With r2SCAN ΔSCF on r2SCAN+rVV10 geometries, we obtain for an N atom (in C2H5N; bonded to 2 C, and to 2 Co of the surface) of the adsorbed product of the step NMe2* → MeN=CH2* + H* (earlier: NMe2 is adsorbed alone) on bare Co(0001) (coverage 1.19 per nm²) (remark: not checked against measurements; the product may have lower forms) a core-level N 1s binding-energy shift (relative to N bonded to H and 2 C in gaseous HNMe2, after adding the adsorbate-free surface's work function) of -1.63 eV, an initial-state part of the N 1s shift (relative to N bonded to H and 2 C in gaseous HNMe2, after adding the adsorbate-free surface's work function) of 2.61 eV and a final-state (screening) part of the N 1s shift (relative to N bonded to H and 2 C in gaseous HNMe2, after adding the adsorbate-free surface's work function) of -4.24 eV. With ωB97X-D3(BJ), we obtain for the post-reaction complex of the ligand exchange WF$_{6}$ + Ga(CH$_{3}$)$_{3}$ → W(CH$_{3}$)F$_{5}$ + Ga(CH$_{3}$)$_{2}$F in the gas phase (singlet) a W–F distance (bond broken in the reaction) of 2.08 Å, a tungsten-fluorine bond order from Mayer analysis for the bond that the reaction breaks of 0.51, a Ga–C distance (bond broken in the reaction) of 4.41 Å, a gallium-carbon bond order from Mayer analysis for the bond that the reaction breaks of 0.00, a d(W–C) for the bond formed by the reaction of 2.12 Å and a Mayer bond order of the W–C bond formed in the reaction of 1.08. Calculations on an O atom (bonded to 1 In and 3 Zn; 3.39 Å from the defect) at an O vacancy (charge 0; the missing O was bonded to 1 In and 3 Zn; nearest metals Zn at 1.7 Å, Zn at 1.8 Å, In at 2.2 Å, Zn at 2.7 Å and In at 3.0 Å) in amorphous In-Zn-O with In:Zn = 1:2 with r2SCAN meta-GGA (remark: not checked against measurements; a learned potential made the glass; it may ionize in a larger cell; includes a lasting rearrangement of the glass; with the core hole its sign may differ) yield a ΔE$_{B}$(O 1s, initial state) with respect to the pristine-film O average of 0.05 eV and an initial-state O 1s core-level shift (CLS) from the same atom's binding energy in the pristine structure of 0.13 eV. With r2SCAN + T-matrix, we obtain for an Ir dopant on a Ge site (Ir$_\text{Ge}$) in zinc blende Ge$_{0.5}$Si$_{0.5}$ (F$\bar{4}$3m) (ordered model, neutral, 1 unpaired electron) (remark: not checked against measurements; leaves out scattering by the defect's spin or reorientation; the real, disordered material conducts heat much less well) a lowest resonance frequency in phonon scattering from the phase shifts, including broad resonances of 1.8 THz. With HSE06 hybrid DFT, we obtain for Fe on Ga's site next to Si on Ga's site in wurtzite GaN (P63mc) (charge +1, spin 5/2, about C1 symmetry, nucleus: Ga with 4 N at 1.93 to 2.01 Å, 3.15 Å from the atom with the most spin) a ⁶⁹Ga quadrupole coupling constant of 15.2 MHz, a nuclear quadrupole coupling asymmetry η of 0.05, a spin density integrated over the atom's Voronoi cell of 0.010 electrons, a s-projected spin magnetization within the atom's PAW sphere of 0.002 electrons, a N$_{p}$↑ − N$_{p}$↓ in the atom's PAW sphere of 0.004 electrons and a d-orbital spin population in the atom's PAW sphere of 0.004 electrons. Calculations on gaseous PHMe (name: hydrido(methyl)phosphorus) with G0W0@ωB97X-D3(BJ)//ωB97X-D3(BJ) (remark: not checked against measurements) yield a BE of occupied level 7 (levels counted from the highest, degeneracies grouped) of 18.5 eV, a BE of occupied level 8 (levels counted from the highest, degeneracies grouped) of 19.3 eV and a BE of occupied level 9 (levels counted from the highest, degeneracies grouped) of 23.5 eV. With DD-PBE0 on HSE06 geometries, we obtain for the Te–F complex (Te$_\text{Si}$–F$_\text{i}$) in Si (charge 0, spin 1/2, about C3v symmetry, nucleus: Si with 4 Si at 2.35 to 2.36 Å, 5.79 Å from the atom with the most spin, mean of 6 alike) (remark: the cell is far too small for this state; sensitive to the k-mesh) a spin density integrated over the atom's Voronoi cell of 0.006 electrons. Calculations on H loss from adsorbed CH$_{3}$CH(CH$_{3}$)OH to give CH$_{3}$C(CH$_{3}$)OH* and H* on Ir(111) after preadsorption of 1.9 C5H5 per nm² (1.61 nm² cell) with harmonic transition-state theory on rev-vdW-DF2 (remark: this method missed its lab check on clean surfaces' barriers; the layer has a lower arrangement that the search missed; any barrier to entering the layer is left out; may be too fast, as any rise to the separated fragments isn't counted) yield a log10 of the probability of reaction per impinging gas molecule at 300 °C, provided the layer does not block it of -3.9. With binary-encounter-Bethe (BEB) theory on G0W0 levels//ωB97X-D3(BJ), we obtain for gaseous Ru(acac)(CO)2 (name: (acetylacetonato)dicarbonylruthenium) (remark: not checked against measurements) a σ$_{ion}$ (total, electron impact, 10 eV) of 0.554 Å², a σ$_{ion}$ (total, electron impact, 12 eV) of 1.80 Å², a σ$_{ion}$ (total, electron impact, 15 eV) of 4.05 Å², a σ$_{ion}$ (total, electron impact, 20 eV) of 9.65 Å², a σ$_{ion}$ (total, electron impact, 30 eV) of 18.2 Å² and a σ$_{ion}$ (total, electron impact, 50 eV) of 25.7 Å². Calculations on a Ti atom (bonded to 4 I, and to O of the surface) of intact adsorbed TiI4 on hydroxylated monoclinic HfO2(-111), with 2.3 terminal OH and 2.3 bridging OH per nm² (coverage 0.76 per nm²) with HSE06 ΔSCF on r2SCAN+rVV10 geometries (remark: not checked against measurements; a bond of the surface opens; less sure, as electrons probably drifted into a level that the hole pulls down; less sure for a transition metal in a compound) yield a core-level Ti 2p3/2 binding-energy shift (relative to Ti bonded to 4 I in gaseous titanium tetraiodide) of -0.83 eV. With PBEsol ΔSCF on r2SCAN geometries, we obtain for the Sc–vacancy complex (Sc$_\text{Zr}$–V$_\text{O}$) in monoclinic ZrO$_{2}$ (P2$_{1}$/c) (charge +1, on the O site with 3 Zr at 2.05 to 2.16 Å, atom: Zr with 6 O at 2.03 to 2.16 Å, 2.3 Å from the defect) (remark: such values missed their lab check, which had only other elements) an E$_{B}$(Zr 3d) − E$_{B}$(Zr 3d, perfect crystal) of 0.32 eV. Calculations on diffusion of the substitutional Ta–Al-vacancy pair along the Σ3 (111)[1$\bar{1}$0] STGB of CsCl-type IrAl with r2SCAN meta-GGA (remark: not checked against measurements) yield a migration barrier along [1$\bar{1}$0] of 2.42 eV, a migration barrier along [11$\bar{2}$] of 2.42 eV, a migration barrier along the easiest direction, referenced to bulk of -1.95 eV and a migration barrier in the easiest direction minus the bulk's, plus the segregation energy of -2.30 eV.